Calculated properties

When BeCdSSe in Pmc21 is calculated with DFT-PBEsol, the volume is 20.3 A^3/atom.
We ran OFR2 on Hf5BN4 in I4/m (at 6 GPa) and found that its volume is 11.6 A^3/atom.
When PdTe2Se3 in No. 6 is calculated with DFT-PBEsol, the volume is 24.1 A^3/atom.
When HgSc4As4Se in No. 160 (uniaxially strained by -1.5% along [11-20]) is calculated with DFT-HSE06, the volume is 28.5 A^3/atom.